DFT results

formula, symmetry, functional, result
intermetallic CaMg4Ir, #51, r2SCAN, density 3.95 g cm⁻³; E_compound − E_competing phases 20 meV/atom; cohesive energy 2.94 eV/atom; density of states at the Fermi energy 0.49 per eV per atom
Sr6N3ClF2, #164, r2SCAN, density 4.40 g cm⁻³; E_compound − E_competing phases 3 meV/atom; cohesive energy 4.29 eV/atom